First-principles data

| compound | space group | method | calculated band gap [eV] |
|---|---|---|---|
| hexagonal CuNaTe | P6_3/mmc, No. 194 | HSE | 1.69 |
| monoclinic PtBr2F2 | C2/c, No. 15 | rev-vdW-DF2 | 1.26 |
| triclinic WTi7Ga8O28 | P1, No. 1 | HSE | 1.53 |
| monoclinic HgAg4Ge2S7 | Cc, No. 9 | DD-RSH-CAM with spin-orbit coupling | 2.04 |